Calculated properties

clean Ge(111) 2×2 surface with Ge adatoms, reaction SiF4(g) → SiF3* + F* (dissociative adsorption; SiF3 goes to the Ge rest atom and F to the Ge adatom) at an adatom and the nearest rest atom (bare Ge and bare Ge), cell cross-section 1.66 nm² parallel to the surface / r2SCAN+rVV10 / ZPE(TS) − ZPE(adsorbed state) -0.03 eV / ZPE correction to the apparent activation barrier, measured from the separated reactants -0.03 eV / ZPE correction to the adsorption energy of the unreacted adsorbed state 0.01 eV / ZPE correction to the reaction energy, separated reactants → product -0.01 eV
otherwise H-covered 4H-SiC(0001) with bilayer steps, reaction H(g) + CH3* → CH4(g) (abstraction by a radical) at a surface C atom at a step's edge, a neighbouring C bears H, 2.62 nm² cell / r2SCAN+rVV10 / ZPE(TS) − ZPE(adsorbed state) 0.01 eV / ZPE correction to the apparent activation barrier, measured from the separated reactants 0.05 eV / ZPE correction to the adsorption energy of the unreacted adsorbed state 0.03 eV